First-principles data

[RPBE on rescaled r²SCAN geometries] Rh (space group Fm-3m), free-standing 1.1 nm thick (111) film, 5 atomic layers, with 8 H atoms/nm² adsorbed in an ordered layer on the top face (remark: not checked against measurements): adsorption energy per H atom relative to ½ H₂ (negative = bound, no ZPE) = -0.39 eV
[RPBE on rescaled r²SCAN geometries] niobium monoarsenide (space group I4₁md), suspended (001)-oriented film, 0.59 nm in thickness,, 4 atomic layers thick, inequivalent surfaces, Nb-terminated top covered by an ordered hydrogen overlayer at 8.3 atoms nm⁻² (remark: not checked against measurements): adsorption energy per H atom relative to ½ H₂ (negative = bound, no ZPE) = -0.59 eV
[PBEsol on rescaled r²SCAN geometries] moly disilicide (space group I4/mmm), suspended (110)-oriented film, 1.13 nm in thickness,, 5 atomic planes, ordered array of 5.6 H adatoms per nm² on the upper surface (remark: not checked against measurements): adsorption energy per H atom relative to ½ H₂ (negative = bound, no ZPE) = -0.36 eV
[PBEsol on rescaled r²SCAN geometries] Al3Sc (space group Pm-3m), free-standing 0.61 nm thick (100) film, 3 atomic layers, both faces Al-terminated, with 6 H atoms/nm² adsorbed in an ordered layer on the top face (remark: not checked against measurements): adsorption energy per H atom relative to ½ H₂ (negative = bound, no ZPE) = -0.20 eV
[RPBE on rescaled r²SCAN geometries] molybdenum (space group Im3̄m), suspended (110)-oriented film, 0.67 nm in thickness,, 3 atomic planes, ordered array of 7.1 H adatoms per nm² on the upper surface (remark: not checked against measurements): adsorption energy per H atom relative to ½ H₂ (negative = bound, no ZPE) = -0.68 eV
[PBEsol on rescaled r²SCAN geometries] elemental ruthenium (space group P6₃/mmc), suspended (0001)-oriented film, 1.71 nm in thickness,, 8 atomic planes, ordered array of 7.9 H adatoms per nm² on the upper surface (remark: not checked against measurements): adsorption energy per H atom relative to ½ H₂ (negative = bound, no ZPE) = -0.81 eV
[PBEsol on rescaled r²SCAN geometries] iridium (space group Fm3̄m), suspended (110)-oriented film, 0.68 nm in thickness,, 5 atomic planes, ordered array of 9.5 H adatoms per nm² on the upper surface (remark: not checked against measurements): adsorption energy per H atom relative to ½ H₂ (negative = bound, no ZPE) = -0.76 eV
[PBEsol on rescaled r²SCAN geometries] copper (space group Fm3̄m), suspended (111)-oriented film, 1.24 nm in thickness,, 6 atomic planes, ordered array of 9 H adatoms per nm² on the upper surface (remark: not checked against measurements): adsorption energy per H atom relative to ½ H₂ (negative = bound, no ZPE) = -0.37 eV
[RPBE on rescaled r²SCAN geometries] cobalt monosilicide (space group P2₁3), suspended (100)-oriented film, 0.66 nm in thickness,, 12-atomic-layer slab, both surfaces Co/Si-terminated and cut 0.87 Å above the next Co/Si layer, ordered H adlayer on the top surface at 5.2 atoms/nm² (remark: not checked against measurements): adsorption energy per H atom relative to ½ H₂ (negative = bound, no ZPE) = -0.02 eV
[DFT (r2SCAN)] NiSi2 (space group Fm-3m), free-standing 1.24 nm thick (111) film, 12 atomic layers, both faces Si-terminated and cut 0.78 Å above the next Ni layer, with 8 H atoms/nm² adsorbed in an ordered layer on the top face (remark: not checked against measurements): adsorption energy per H atom relative to ½ H₂ (negative = bound, no ZPE) = -0.36 eV
[DFT (r2SCAN)] copper dialuminide (space group I4/mcm), suspended (110)-oriented film, 0.57 nm in thickness,, atomic layers: 5, termination: Al on both faces, as-cut spacing to next Al layer: 1.35 Å, adsorbate: ordered H on top face, coverage: 4.9 atoms/nm² (remark: not checked against measurements): adsorption energy per H atom relative to ½ H₂ (negative = bound, no ZPE) = -0.35 eV
[DFT (r2SCAN)] titanium disilicide (space group Fddd), suspended (001)-oriented film, 0.64 nm in thickness,, a < b < c setting, 3 atomic planes, ordered H adatoms on the top face, coverage 5.1 nm⁻² (remark: not checked against measurements): adsorption energy per H atom relative to ½ H₂ (negative = bound, no ZPE) = -0.17 eV
[PBEsol on rescaled r²SCAN geometries] MoP (space group P-6m2), free-standing 1.11 nm thick (0001) film, 7 atomic layers, both faces Mo-terminated, with 5.5 H atoms/nm² adsorbed in an ordered layer on the top face (remark: not checked against measurements): adsorption energy per H atom relative to ½ H₂ (negative = bound, no ZPE) = -0.99 eV
[RPBE on rescaled r²SCAN geometries] nickel monoaluminide (space group Pm3̄m), suspended (110)-oriented film, 0.61 nm in thickness,, 3 atomic planes, ordered array of 8.6 H adatoms per nm² on the upper surface (remark: not checked against measurements): adsorption energy per H atom relative to ½ H₂ (negative = bound, no ZPE) = -0.13 eV
[PBEsol on rescaled r²SCAN geometries] titanium(III) nitride (space group Fm3̄m), suspended (100)-oriented film, 0.64 nm in thickness,, 3 atomic planes, ordered array of 5.6 H adatoms per nm² on the upper surface (remark: not checked against measurements): adsorption energy per H atom relative to ½ H₂ (negative = bound, no ZPE) = 0.52 eV
[PBEsol on rescaled r²SCAN geometries] ruthenium monoaluminide (space group Pm3̄m), suspended (111)-oriented film, 1.12 nm in thickness,, 13 atomic layers, Al-terminated on both sides, ordered H adlayer of 6.5 atoms/nm² on the top surface (remark: not checked against measurements): adsorption energy per H atom relative to ½ H₂ (negative = bound, no ZPE) = -1.00 eV